Computed values

Hf₃Ni₄As₄ (hafnium nickel arsenide) (P1), silicon atom occupying an arsenic lattice site (Si_As) (site 1 of 4), 1 in every 12 substituted by r2SCAN → lattice constant a 3.786 Å, lattice constant b 6.369 Å, lattice constant c 7.169 Å, mean distance from the doped site to its 7 nearest neighbours 2.504 Å, change in volume per atom -0.474 %
NpAl4 (Imma), (100) surface, 8.8 Å film by PET-OMat-S (machine-learned potential) (remark: not the ground state) → surface energy 1.1 J/m²
Hf₄AuS₈ (hafnium gold sulfide) (F4̄3m), (001) surface plane, 15.6 Å thick layer by MS-PBEl → work function 4.3 eV
magnesium orthovanadate (R3̄m) by r2SCAN → shear modulus (Hill average) 70.80 GPa, Young's modulus (Hill average) 178.8 GPa, elastic constant C11 210.5 GPa, elastic constant C12 69.63 GPa, elastic constant C13 83.49 GPa, elastic constant C33 241.4 GPa
LaScP₂ (lanthanum scandium phosphide) (R3̄m) by LDA (remark: doubtful: it includes the strain energy of another functional's geometry) → energy of formation -1.5 eV per atom
LaCoPdP2, (110) film, about 8 Å thick ({100} on the underlying tetragonal axes) by LDA → work function 4.2 eV
intermetallic W₂Ir₅Pt (Amm2), rhodium atom occupying an iridium lattice site (Rh_Ir) (site 2 of 3), 1 in every 20 substituted by HSE06 → substitution energy -0.1 eV
Y3C (R-3m), (11-20) surface, 5.3 Å film by PBEsol → density of states within about 0.2 eV of the Fermi level 1.293 states/eV per atom
In₄MgN₈Si₂Zn (Amm2) by vdW-DF3-opt2 (remark: doubtful: it includes the strain energy of another functional's geometry) → energy of mixing from MgIn2SiN4 and ZnIn2SiN4 in the I-42m structure 0.472 meV/atom
intermetallic Mg₇In₄Sn (P3̄m1), neutral indium vacancy (V_In) (site 1 of 2), supercell of 48 atoms by HSE06 → density of states within about 0.4 eV of the Fermi level 0.320 states/eV per atom
CoPdSi4 (R-3m), (11-20) surface, 3.9 Å film by GAM (remark: doubtful: it includes the strain energy of another functional's geometry) → surface energy 1.3 J/m²
Hf₄Co₇Ge₆ (hafnium cobalt germanide) (Im3̄m), nickel atom occupying a cobalt lattice site (Ni_Co) (6-fold site), x_Ni = 7.14% by r2SCAN → lattice constant a 7.791 Å, mean distance from the doped site to its 6 nearest neighbours 2.500 Å, change in volume per atom 0.438 %